Simulation summary

Crystal; Symmetry; Case; Functional; Result
CuPbSeF; P4/nmm; -; PBEsol; "hole eff. mass (directional harmonic avg.) 0.850 m_e; G_Hill 21.80 GPa; Hill Young's modulus E_H 59.56 GPa; single-crystal elastic constant C11 121.1 GPa; single-crystal elastic constant C12 53.23 GPa"
LiBSe2; I-42d; -; EV93; hole eff. mass (directional harmonic avg.) 0.414 m_e
Mg2Cd2HgTe5; Cm; +1% biaxial strain in the (001) plane; r²SCAN; "hole eff. mass (directional harmonic avg.) 0.296 m_e; energy difference ΔE with respect to the unstrained lattice 0.992 meV/atom; mean in-plane normal stress in the tension-positive convention 0.489 GPa"
Cd5ZnS2Te4; Cm; +3% biaxial strain in the (001) plane, other dimensions held; r²SCAN; "hole eff. mass (directional harmonic avg.) 0.250 m_e; mean in-plane normal stress in the tension-positive convention 2.861 GPa"